Simulation summary

r²SCAN run on orthorhombic In4BPAs4 in Imm2 finished: E_form = -0.12 eV per atom
LDA run on tetragonal Sc2Cu2Sn in P4/mbm finished: E_form = -0.51 eV per atom
AM05 run on orthorhombic Hf2TiNi4Ge4 in Immm (remark: doubtful: it includes the strain energy of another functional's geometry) finished: E_form = -0.71 eV per atom
PBEsol run on monoclinic Ta2OsIr2NiZn2 in C2 finished: E_form = -0.36 eV per atom
r²SCAN run on rhombohedral Na4ZnBi2 in R-3m finished: E_form = -0.38 eV per atom
RPA@r2SCAN run on tetragonal LiTiHf2O6 in I4/m finished: E_form = -2.77 eV per atom
LAK run on orthorhombic TaNb3W2Mo6 in Immm (remark: doubtful: it includes the strain energy of another functional's geometry) finished: E_form = -0.03 eV per atom
r²SCAN run on trigonal InNi8CuSn2 in P3m1 finished: E_form = -0.03 eV per atom
r²SCAN run on tetragonal Y4AlAs5 in I4/m finished: E_form = -1.43 eV per atom
PBEsol run on monoclinic TiWO4 in C2/m finished: E_form = -2.42 eV per atom
MS-B86bl run on tetragonal Mo3Au2 in I4/mmm finished: E_form = 0.14 eV per atom
PET-OMat-S+D3(BJ) (machine-learned potential) run on rhombohedral CdHgSeTe in R3m finished: E_form = -0.26 eV per atom